Simulation summary

Al₀.₆₇Sc₀.₃₃N:Gd (16.7 cat%), layered hexagonal structure with the layers fixed flat (stress-free, one quasi-random Al24Sc16Gd8N48 cell) was studied in LDA (remark: not checked against measurements), where its lattice constant a equals 3.517 Å and its lattice constant c equals 4.453 Å.
gamma-Nb₄N₃ [I4/mmm] (r2SCAN structure) was studied in PBEsol, where its ballistic conductance per area (across the (001) plane) equals 0.602 ×10¹⁵ S/m², its ballistic conductance per area (across the (100) plane) equals 0.761 ×10¹⁵ S/m², its ballistic conductance per area (across the (110) plane) equals 0.725 ×10¹⁵ S/m², its ballistic conductance per area (across the (101) plane) equals 0.765 ×10¹⁵ S/m² and its ballistic conductance per area (across the (111) plane) equals 0.737 ×10¹⁵ S/m².
Within PBEsol, NaCl-type GaN with Dy substituting 33.3% of the cations (stress-free, one quasi-random Ga32Dy16N48 cell) (remark: the same calculation in r2SCAN+rVV10 missed its lab check) is found to have an energy relative to the wurtzite phase of 402.3 meV per formula unit.
a two-atom system of uncharged P and Sr in free space (lowest electronic state found, head-on collision, by centre-of-mass energy) was studied in scalar-relativistic PBE0 (remark: not checked against measurements), where its distance of closest approach (at 1000 eV) equals 0.523 Å and its distance of closest approach (at 3000 eV) equals 0.3458 Å.
Within PBE0-D3(BJ)//ωB97X-D3(BJ), the SiF₃ + Br⁺ + 2e⁻ channel in the electron ionization of gas-phase SiF₃Br (remark: not checked against measurements) is found to have a thermochemical threshold energy at 0 K of 15.91 eV.
the second transition state in the aqueous cleavage of the B-N bond of B(OH)2-NHB(NH2)2 (a cluster model of boron nitride) by water (3 further explicit waters, in pure water, associative path; at this point: 3 H transfers) was studied in B3LYP-D4/C-PCM, where its B-N distance (bond to the leaving group) equals 1.557 Å and its magnitude of the imaginary frequency equals 833 cm-1.
Within r2SCAN+rVV10, the reaction PCl3(g) → PCl2* + Cl* (dissociative adsorption) at the two atoms of one dimer (bare Si and bare Si) on otherwise chlorine-terminated Si(001)-2×1 surface (2.36 nm² cell) is found to have a length of the new P-Si bond in the product of 2.33 Å and a length of the new Cl-Si bond in the product of 2.06 Å.
Within ωB97X-D3(BJ), the gas-phase formation of SiHF₃ and AlH₂F from SiF₄ and AlH₃ via ligand exchange is found to have a Si-H distance (new bond in the first product) of 1.46 Å, a Si-H Mayer bond order (new bond in the first product) of 0.97, a Hirshfeld charge on the Si in the first product of 0.61 e, a Al-F distance (new bond in the second product) of 1.66 Å, a Al-F Mayer bond order (new bond in the second product) of 1.08 and a Hirshfeld charge on the Al in the second product of 0.61 e.